Task: estimate the r2SCAN result for CN [Pnnm, no. 58].
Answer: mean on-site interatomic force constant (IFC) for C 708 N/m and mean on-site interatomic force constant (IFC) for N 669 N/m

Task: estimate the r2SCAN+U result for CrVF6 [R-3].
Answer: mean on-site interatomic force constant (IFC) for Cr 435 N/m, mean on-site interatomic force constant (IFC) for V 389 N/m and mean on-site interatomic force constant (IFC) for F 143 N/m

Task: estimate the r2SCAN+U result for Nd₃FeO₆ [Cmc2₁, no. 36].
Answer: mean on-site interatomic force constant (IFC) for Nd 221 N/m, mean on-site interatomic force constant (IFC) for Fe 331 N/m and mean on-site interatomic force constant (IFC) for O 163 N/m

Q: What does r2SCAN give for BeAs₂ [C2/c, no. 15]?
A: The mean on-site interatomic force constant (IFC) for Be is 141 N/m and the mean on-site interatomic force constant (IFC) for As is 188 N/m.

Q: What does r2SCAN+rVV10 give for alpha-Hf(HPO₄)₂·H₂O?
A: The mean on-site interatomic force constant (IFC) for Hf is 423 N/m, the mean on-site interatomic force constant (IFC) for H is 259 N/m, the mean on-site interatomic force constant (IFC) for P is 1050 N/m and the mean on-site interatomic force constant (IFC) for O is 421 N/m.

Task: estimate the r2SCAN result for CoNi₇Si₈ [P1̄, no. 2].
Answer: mean on-site interatomic force constant (IFC) for Co 224 N/m, mean on-site interatomic force constant (IFC) for Ni 179 N/m and mean on-site interatomic force constant (IFC) for Si 179 N/m

Task: estimate the r2SCAN result for Lu₄Zr₃O₁₂ [P1̄, no. 2].
Answer: mean on-site interatomic force constant (IFC) for Lu 246 N/m, mean on-site interatomic force constant (IFC) for Zr 349 N/m and mean on-site interatomic force constant (IFC) for O 197 N/m

Task: estimate the r2SCAN+U result for pyrochlore Hg₂Ni₂OF₆.
Answer: mean on-site interatomic force constant (IFC) for Hg 123 N/m, mean on-site interatomic force constant (IFC) for Ni 257 N/m, mean on-site interatomic force constant (IFC) for O 129 N/m and mean on-site interatomic force constant (IFC) for F 115 N/m

Q: What does r2SCAN give for LiSr₄Si₄N₈F [P4nc, no. 104]?
A: The mean on-site interatomic force constant (IFC) for Li is 92 N/m, the mean on-site interatomic force constant (IFC) for Sr is 121 N/m, the mean on-site interatomic force constant (IFC) for Si is 564 N/m, the mean on-site interatomic force constant (IFC) for N is 340 N/m and the mean on-site interatomic force constant (IFC) for F is 66 N/m.

Task: estimate the r2SCAN+rVV10 result for C12H12CdCl2N2O2 [P-1].
Answer: mean on-site interatomic force constant (IFC) for N 600 N/m, mean on-site interatomic force constant (IFC) for H 231 N/m, mean on-site interatomic force constant (IFC) for Cd 90 N/m, mean on-site interatomic force constant (IFC) for C 801 N/m, mean on-site interatomic force constant (IFC) for O 460 N/m and mean on-site interatomic force constant (IFC) for Cl 61 N/m

Task: estimate the r2SCAN+rVV10 result for Sc₃In₃HfSe₈ [R3̄m, no. 166].
Answer: mean on-site interatomic force constant (IFC) for Sc 112 N/m, mean on-site interatomic force constant (IFC) for In 23 N/m, mean on-site interatomic force constant (IFC) for Hf 147 N/m and mean on-site interatomic force constant (IFC) for Se 94 N/m

Q: What does r2SCAN give for olivine-type Mn₂SiSe₄?
A: The mean on-site interatomic force constant (IFC) for Mn is 62 N/m, the mean on-site interatomic force constant (IFC) for Si is 234 N/m and the mean on-site interatomic force constant (IFC) for Se is 120 N/m.

Task: estimate the r2SCAN result for TbIr2Ge2 [P4/nmm].
Answer: mean on-site interatomic force constant (IFC) for Tb 70 N/m, mean on-site interatomic force constant (IFC) for Ir 210 N/m and mean on-site interatomic force constant (IFC) for Ge 191 N/m

Q: What does r2SCAN give for MnGeN₂ [Pna2₁, no. 33]?
A: The mean on-site interatomic force constant (IFC) for Mn is 152 N/m, the mean on-site interatomic force constant (IFC) for Ge is 424 N/m and the mean on-site interatomic force constant (IFC) for N is 288 N/m.

Q: What does r2SCAN give for LiNbO3-type ZnSnO₃?
A: The mean on-site interatomic force constant (IFC) for Zn is 151 N/m, the mean on-site interatomic force constant (IFC) for Sn is 409 N/m and the mean on-site interatomic force constant (IFC) for O is 213 N/m.

Q: What does r2SCAN give for ZnBe₃Te₄ [P4̄3m, no. 215]?
A: The mean on-site interatomic force constant (IFC) for Zn is 106 N/m, the mean on-site interatomic force constant (IFC) for Be is 94 N/m and the mean on-site interatomic force constant (IFC) for Te is 137 N/m.

Task: estimate the r2SCAN result for beta-Si₃N₄.
Answer: mean on-site interatomic force constant (IFC) for Si 581 N/m and mean on-site interatomic force constant (IFC) for N 460 N/m

Q: What does r2SCAN give for BaSi₂P₂ [P4₂mc, no. 105]?
A: The mean on-site interatomic force constant (IFC) for Ba is 57 N/m, the mean on-site interatomic force constant (IFC) for Si is 204 N/m and the mean on-site interatomic force constant (IFC) for P is 153 N/m.

Task: estimate the r2SCAN+U result for perovskite GdTiO₃.
Answer: mean on-site interatomic force constant (IFC) for Gd 197 N/m, mean on-site interatomic force constant (IFC) for Ti 293 N/m and mean on-site interatomic force constant (IFC) for O 166 N/m

Q: What does r2SCAN give for α-CaH₂?
A: The mean on-site interatomic force constant (IFC) for Ca is 109 N/m and the mean on-site interatomic force constant (IFC) for H is 48 N/m.

Task: estimate the r2SCAN+rVV10 result for CdZnTe₂ [Cm, no. 8].
Answer: mean on-site interatomic force constant (IFC) for Cd 84 N/m, mean on-site interatomic force constant (IFC) for Zn 78 N/m and mean on-site interatomic force constant (IFC) for Te 113 N/m

Task: estimate the r2SCAN result for Ti2Ni2GeSb [I-42d].
Answer: mean on-site interatomic force constant (IFC) for Ti 147 N/m, mean on-site interatomic force constant (IFC) for Ni 144 N/m, mean on-site interatomic force constant (IFC) for Ge 147 N/m and mean on-site interatomic force constant (IFC) for Sb 203 N/m

Q: What does r2SCAN give for Si7C [P-43m]?
A: The mean on-site interatomic force constant (IFC) for Si is 239 N/m and the mean on-site interatomic force constant (IFC) for C is 216 N/m.

Q: What does r2SCAN give for TiRuSi [Pnma, no. 62]?
A: The mean on-site interatomic force constant (IFC) for Ti is 128 N/m, the mean on-site interatomic force constant (IFC) for Ru is 251 N/m and the mean on-site interatomic force constant (IFC) for Si is 220 N/m.

Task: estimate the r2SCAN result for Ba₃Tm₄O₉ [R32, no. 155].
Answer: mean on-site interatomic force constant (IFC) for Ba 91 N/m, mean on-site interatomic force constant (IFC) for Tm 283 N/m and mean on-site interatomic force constant (IFC) for O 145 N/m

Task: estimate the r2SCAN result for Na₂PdF₄ [P2₁/c, no. 14].
Answer: mean on-site interatomic force constant (IFC) for Na 60 N/m, mean on-site interatomic force constant (IFC) for Pd 383 N/m and mean on-site interatomic force constant (IFC) for F 116 N/m

Q: What does r2SCAN give for RbLaSi(CN₂)₄ [I4̄, no. 82]?
A: The mean on-site interatomic force constant (IFC) for Rb is 12 N/m, the mean on-site interatomic force constant (IFC) for La is 186 N/m, the mean on-site interatomic force constant (IFC) for Si is 613 N/m, the mean on-site interatomic force constant (IFC) for C is 920 N/m and the mean on-site interatomic force constant (IFC) for N is 554 N/m.

Task: estimate the r2SCAN result for Tm₂OS₂ [P2₁/c, no. 14].
Answer: mean on-site interatomic force constant (IFC) for Tm 179 N/m, mean on-site interatomic force constant (IFC) for O 185 N/m and mean on-site interatomic force constant (IFC) for S 120 N/m

Q: What does r2SCAN+rVV10 give for alpha-BeBr₂?
A: The mean on-site interatomic force constant (IFC) for Be is 120 N/m and the mean on-site interatomic force constant (IFC) for Br is 92 N/m.

Q: What does r2SCAN give for o-MAX TiMo₂AlC₂?
A: The mean on-site interatomic force constant (IFC) for Ti is 285 N/m, the mean on-site interatomic force constant (IFC) for Mo is 262 N/m, the mean on-site interatomic force constant (IFC) for Al is 111 N/m and the mean on-site interatomic force constant (IFC) for C is 280 N/m.

Task: estimate the r2SCAN result for PdZrF₆ [R3̄, no. 148].
Answer: mean on-site interatomic force constant (IFC) for Pd 224 N/m, mean on-site interatomic force constant (IFC) for Zr 449 N/m and mean on-site interatomic force constant (IFC) for F 119 N/m

Task: estimate the r2SCAN result for ZrSi2 [Pnma].
Answer: mean on-site interatomic force constant (IFC) for Zr 204 N/m and mean on-site interatomic force constant (IFC) for Si 147 N/m